Task: estimate the DFT (r2SCAN) result for PdMg4 (space group Ccce).
Answer: electronic DOS in a window of about ±0.2 eV centered on the Fermi energy 0.374 states/eV per atom

Q: What does PBE+U give for rhombohedral VAlO₃ (space group R3c) (no spin)?
A: The electronic DOS in a window of about ±0.2 eV centered on the Fermi energy is 1.106 states/eV per atom and the energy difference E − E_FM (reference initialized as FM) is 2140 meV per V atom.

Task: estimate the DFT-PBE result for cubic SrBi₃ (space group Pm3̄m) (remark: doubtful).
Answer: electronic DOS in a window of about ±0.2 eV centered on the Fermi energy 0.482 states/eV per atom and Fermi-surface average of v_F 9.232 10⁵ m/s

Q: What does PBE+SOC give for monoclinic WTi₃ (space group P2/m)?
A: The electronic DOS in a window of about ±0.2 eV centered on the Fermi energy is 1.437 states/eV per atom and the Fermi-surface average of v_F is 2.163 10⁵ m/s.

Q: What does DFT-PBEsol give for tetragonal La₂BiAlO₆ (space group P4/mmm) (at 3 GPa) (remark: doubtful)?
A: The electronic DOS in a window of about ±0.2 eV centered on the Fermi energy is 0.303 states/eV per atom.

Q: What does DFT-PBE give for hexagonal TaWN₂ (space group P6̄m2)?
A: The electronic DOS in a window of about ±0.2 eV centered on the Fermi energy is 0.403 states/eV per atom and the Fermi-surface average of v_F is 5.725 10⁵ m/s.

Q: What does DFT-PBEsol give for cubic MoSi (space group P2₁3) (+2.4% biaxial strain in the (110) plane)?
A: The electronic DOS in a window of about ±0.2 eV centered on the Fermi energy is 0.730 states/eV per atom.

Task: estimate the DFT-PBE result for orthorhombic Ta₂SiGe (space group Pmmm).
Answer: electronic DOS in a window of about ±0.2 eV centered on the Fermi energy 0.442 states/eV per atom and Fermi-surface average of v_F 7.285 10⁵ m/s